Calculated properties

Al-doped MgZnO2 (Pmc2₁), 6.25% Al_Zn, 1.3×10²¹ cm⁻³, periodically doped ordered alloy, neutral impurities, r2SCAN cell parameters from before doping, excluding SOC
functional: TASK on r2SCAN geometries
remark: not checked against measurements
number of free electrons per dopant atom: 1

BAs (F-43m) with Sn on 1.56% of the B sites (5.7×10²⁰ cm⁻³), periodic array of neutral dopants, at the undoped r2SCAN lattice, no spin-orbit coupling
functional: HSE06 on r2SCAN geometries
remark: not checked against measurements
number of free electrons per dopant atom: 1
calculated energy gap of the pure host crystal: 1.821 eV

AlP (F-43m) with Si replacing 3.12% of the Al atoms (7.6×10²⁰ cm⁻³), neutral dopants arranged periodically, fixed undoped r2SCAN cell, without spin-orbit interaction
functional: DFT (r2SCAN)
remark: not checked against measurements
number of free electrons per dopant atom: 1

Zn2SnO4 (P4122) with 12.5% of the Zn sites occupied by W (3.1×10²¹ cm⁻³), ordered neutral dopants, site CN = 6 (O neighbors), undoped-host lattice (r2SCAN), site sym. 2, w/o SOC
functional: HSE06 on r2SCAN geometries
remark: not checked against measurements; one dopant per cell can't show mixed charge states
number of free electrons per dopant atom: 1

Ge-doped InN (P63mc, 2.78% of In sites substituted, 8.9×10²⁰ cm⁻³), neutral dopants arranged periodically, fixed undoped r2SCAN cell, without spin-orbit interaction
functional: HSE06 on r2SCAN geometries
remark: not checked against measurements
number of free electrons per dopant atom: 1
calculated energy gap of the pure host crystal: 0.660 eV

As-substituted Si3Ge (P-4m2, 0.521% of Si atoms replaced, dopant density 1.9×10²⁰ cm⁻³), ordered-alloy crystal, periodically repeated neutral dopant, C2v site next to 2 Si and 2 Ge, fixed undoped r2SCAN cell, no spin–orbit coupling
functional: DFT (r2SCAN)
remark: not checked against measurements; another form is close in energy, and other methods may prefer it
number of free electrons per dopant atom: 1

P-doped ZnO (P63mc, 1.39% of Zn sites substituted, 5.9×10²⁰ cm⁻³), periodically repeated neutral impurity with 3m point symmetry, at the pure host's r2SCAN lattice constants, SOC not included
functional: TASK on r2SCAN geometries
remark: not checked against measurements
number of free electrons per dopant atom: 3

rutile GeO2 (P42/mnm) doped with Sb on 6.25% of the Ge sites (2.2×10²¹ cm⁻³), neutral dopants arranged periodically, fixed undoped r2SCAN cell, without spin-orbit interaction
functional: HSE06 on r2SCAN geometries
remark: not checked against measurements
number of free electrons per dopant atom: 1
calculated energy gap of the pure host crystal: 3.719 eV